Calculated properties

[PBEsol] LaSiGeTaO8 in I-4m2: energy of mixing from LaSi2TaO8 and LaGe2TaO8 in the I-4m2 structure = 11.69 meV/atom